Simulation summary

formula, space group, system, theory, theoretical band gap [eV]
trigonal Mg-Ir-Sn compound MgIr2Sn2, P-3m1, -1.5% biaxial strain parallel to (11-20), HISS+SOC, 0.00
AuAlS2, P2/c, +0.75% uniaxial strain along [001], hybrid DFT (HSE06), 1.38
hexagonal tantalum tin selenide (TaSnSe2), P-6m2, -, hybrid DFT (HSE06), 0.00
CdHgZnSe3, Cc, -, vdW-DF-C09, 0.22